Computed values

NbRh [P4/mmm], (101) surface, 11.4 Å film by hybrid DFT (HSE06) (remark: doubtful: the cells may differ in a second way, such as a distortion that only some of them made, so their differences needn't come from the stated change) -> work function 4.32 eV
TaSn2S6 [C2/m], sheet, 2 layers by DFT-PBEsol -> work function 5.56 eV
ZrTiAg [P4/nmm], (110) slab, 9.8 Å slab by DFT (r2SCAN) -> work function 4.09 eV
Ca<sub>2</sub>Pd<sub>2</sub>Bi [P4/mbm], (100) slab, 11.6 Å slab by hybrid DFT (HSE06) -> work function 2.84 eV
CaNiRuGe<sub>2</sub> [I-4m2], (100) slab, 4.0 Å slab by optB86b-vdW -> work function 4.44 eV
V<sub>7</sub>Mo<sub>2</sub> [C2/m], (100) slab, 9.0 Å slab by DFT (LDA) -> work function 4.13 eV
Mg4AgIn5 [P4/mmm], (110) surface, 9.1 Å film by DFT-PBEsol -> work function 4.05 eV
Hf<sub>2</sub>Nb<sub>2</sub>CN<sub>2</sub> [Imm2], (100) slab, 11.0 Å slab by DFT-PBEsol -> work function 3.16 eV
Ta4TiC5 [Immm], (010) surface, 8.8 Å film by vdW-DF-C09 -> work function 3.63 eV
TiTaMoAl [P4mm], (110) slab, 11.5 Å slab by GAM -> work function 4.65 eV
Pd<sub>5</sub>Zn<sub>6</sub> [C2/m], (110) slab, 10.5 Å slab by DFT-PBEsol -> work function 4.24 eV
Sc<sub>2</sub>BiO<sub>2</sub> [I4/mmm], (101) slab, 7.0 Å slab by DFT (r2SCAN) (remark: doubtful: the k-mesh, or the interpolation on it, may be too coarse) -> work function 2.99 eV
La2Zr3Zn2 [R3m], (11-20) surface, 7.6 Å film by r²SCAN+SOC -> work function 3.31 eV
Ti4InSbN2 [P-6m2], (11-20) surface, 7.9 Å film by hybrid DFT (HSE06) -> work function 3.66 eV
Sr<sub>2</sub>Cu [C2/m], (010) slab, 4.3 Å slab by r²SCAN+D3(BJ)-ATM -> work function 2.52 eV
Ba<sub>3</sub>IrO<sub>6</sub>, (010)-oriented film, ~12 Å thick, indexed on the ordered crystal's axes, outermost O replaced by Se by DFT-PBEsol -> work function 4.04 eV
VNi2Ga [P4/mmm], (110) surface, 5.6 Å film by GAM -> work function 4.31 eV
HfTaSi [P4/nmm], (100) slab, 9.5 Å slab by r²SCAN+SOC -> work function 4.24 eV
ScTe [P4/nmm], (110) slab, 14.1 Å slab by hybrid DFT (HSE06) -> work function 3.44 eV
MgLaSc2Pd4 [R-3m], (11-20) surface, 6.8 Å film by r²SCAN+D3(BJ)-ATM -> work function 3.51 eV
WRh<sub>3</sub> [I4/mmm], (100) slab, 3.8 Å slab by SOGGA -> work function 4.82 eV
BiMnSe3 [P21/m], (010) surface, 5.5 Å film by DFT-PBEsol -> work function 5.00 eV
YbAl<sub>3</sub>, (311)-oriented film, ca. 8 Å thick by DFT-PBEsol -> work function 3.53 eV
Hf4AlP [I422], (100) surface, 9.8 Å film by MS1 -> work function 3.14 eV